Calculated properties

Na3BaSr2As2P (Amm2) by r2SCAN+rVV10 => electron density-of-states effective mass 0.63 m_e, CB effective density of states at 300 K 1.3e+19 cm^-3, energy difference between the first and second conduction bands 0.03 eV, hole effective mass 0.43 m_e, valence-band density-of-states effective mass 0.67 m_e, effective density of states in the valence band at 300 K 1.4e+19 cm^-3
Rb2NiCl5 (I4mm) by r2SCAN+U+rVV10 => electron density-of-states effective mass 3.7 m_e, CB effective density of states at 300 K 1.8e+20 cm^-3, ΔE from CBM to opposite-spin CBM 1.47 eV, hole effective mass 2.2 m_e, valence-band density-of-states effective mass 2.3 m_e, effective density of states in the valence band at 300 K 8.5e+19 cm^-3
Sr6PbO8 (Fm-3m) by DFT-r2SCAN => electron density-of-states effective mass 0.42 m_e, CB effective density of states at 300 K 6.8e+18 cm^-3, energy difference between the first and second conduction bands 2.51 eV, hole effective mass 5.5 m_e, valence-band density-of-states effective mass 10 m_e, effective density of states in the valence band at 300 K 8.3e+20 cm^-3
Sr2MgH6 (P-3m1) by DFT-r2SCAN => electron density-of-states effective mass 1.5 m_e, CB effective density of states at 300 K 4.5e+19 cm^-3, energy difference between the first and second conduction bands 0.78 eV, hole effective mass 0.75 m_e, valence-band density-of-states effective mass 2.2 m_e, effective density of states in the valence band at 300 K 8e+19 cm^-3